Computed values

Q: What does HSE06 give for the tantalum–indium complex (Ta_Hf–In_Hf) in baddeleyite-type HfO2 (remark: the host may rearrange around In_Hf(+1))?
A: The association energy (energy cost of separating the pair) for Fermi level at the host's own trapped hole's level is -0.16 eV.